When a TaPdZn2(1 1 0) slab (P4/mmm) (film 8.1 angstroms in thickness) is calculated with MS-PBEl, the workfunction is 4.40 eV.
We ran DFT-PBEsol on an O-on-B substitution (O_B) in SrRh2B2 (Fddd) (1 in every 12 substituted) and found that its substitution energy E_sub is -0.36 eV.
We ran HISS on a NiAsO4(1 1 0) slab (I4_1md) (film 13.2 angstroms in thickness) and found that its net spin moment is 0.17 Bohr magnetons per atom.
When a ZrAuGa(1 1 0) slab (F-43m) (film 13.2 angstroms in thickness) is calculated with DFT-PBEsol, the surface energy per unit area is 1.93 J/m2.
When In3GaAl3N7 (Cm) is calculated with DFT-r2SCAN, the average volume per atom is 12.6 A^3/atom.
We ran DFT-PBEsol on a Ti4Fe5Ga(1 1 0) slab (P4/mmm) (film 6.2 angstroms in thickness) and found that its net spin moment is 0.33 Bohr magnetons per atom.
When the neutral vacancy (V_Mn) (site 2 of 2) in Mn (manganese metal) (P6_3/mmc) (supercell of 36 atoms) is calculated with DFT-r2SCAN, the average outward displacement of the defect's nearest neighbors is -0.038 Å and the maximum displacement of a host atom from its unrelaxed position is 0.088 Å.
When a Mn2CoSn(1 1 0) slab (F-43m) (film 6.3 angstroms in thickness) is calculated with optPBE-vdW (remark: doubtful: the cells may be in different spin or electronic states, so their differences needn't come from the stated change), the near-Fermi-level density of states (DOS, window half-width ≈ 0.2 eV) is 0.948 states/eV per atom, the spin polarization around the Fermi energy is -22.30 % and the largest on-site spin moment is 3.493 μ_B.
When a sheet of NbMo2Se6 is calculated with DFT-PBEsol, the workfunction is 5.46 eV.
We ran DFT-r2SCAN on Al2SeS2 (Cc) and found that its direction-averaged hole mass m_h (harmonic mean) is 1.188 m_e and its energy of mixing ΔE_mix (reference states: Al2S3 and Al2Se3, both in space group Imm2) is 5.360 meV atom⁻¹.
When a neutral Cu-on-Pt antisite in PtNiCuAl3 (P3m1) (36-atom cell) is calculated with DFT (LDA), the near-Fermi-level density of states (DOS, window half-width ≈ 0.4 eV) is 0.267 states/eV per atom.
When Pb substituting for Sc in a sheet of Sc2Se3 (1 in 14) is calculated with TASK (remark: doubtful), the ionization energy is 6.64 eV.
We ran r²SCAN+rVV10 on the (010) surface of MgPd3P (P21/m) (5.9 Å film) and found that its surface energy per unit area is 1.33 J/m2.
When an Y-on-Sc substitution (Y_Sc) in pyrochlore Sc2Mn2O7 (1 in every 8 substituted) is calculated with DFT-r2SCAN, the substitution energy E_sub is -0.40 eV.
We ran PBEsol+DMFT on an Ir-on-Cu substitution (Ir_Cu) (site 1 of 3) in Cu2C3S3 (P-1) (1 in every 8 substituted) and found that its maximum dynamically screened moment of a d shell in the paramagnetic state is 0.015 μ_B and its largest equal-time local magnetic moment of any d shell is 0.404 μ_B.
We ran SCAN on a Ta2Nb(10-10) slab (P-3m1) (film 8.0 angstroms in thickness) and found that its near-Fermi-level density of states (DOS, window half-width ≈ 0.2 eV) is 1.392 states/eV per atom.
We ran r²SCAN+SOC on TaNbN2 (P-62m) and found that its near-Fermi-level density of states (DOS, window half-width ≈ 0.4 eV) is 0.058 states/eV per atom.
We ran r²SCAN+rVV10 on a Co4Pt3(1 0 1) slab (I4/mmm) (film 7.9 angstroms in thickness) and found that its workfunction is 4.91 eV.
When a neutral Ga monovacancy (V_Ga) (4-fold site) in La2Ir4CuGa3 (P-4m2) (supercell of 30 atoms) is calculated with optB88-vdW, the near-Fermi-level density of states (DOS, window half-width ≈ 0.4 eV) is 0.513 states/eV per atom.
We ran DFT (LDA) on a Ga-on-In substitution (Ga_In) (site 7 of 8) in In8Te3Se3S2 (Pm) (1 in every 16 substituted) (remark: doubtful: it includes the strain energy of another functional's geometry) and found that its substitution energy E_sub is 0.06 eV.
We ran DFT-PBEsol on ScZr4In (Cmmm) and found that its elastic-constant Debye temperature T_D is 264.6 K.
We ran DFT-HSE06 on a Hf-on-Zr substitution (Hf_Zr) (site 1 of 3) in Zr6NbC7 (R-3m) (1 in every 18 substituted) and found that its substitution energy E_sub is -0.10 eV.
We ran r²SCAN+D3(BJ) on a sheet of In2Ga6Se7S (Cm) (2-layer stack) (remark: doubtful) and found that its electron affinity χ is 3.89 eV.
When a Ca3Ag3AsSb2(10-10) slab (P-62m) (film 19.0 angstroms in thickness) is calculated with DFT-PBEsol, the workfunction is 3.04 eV.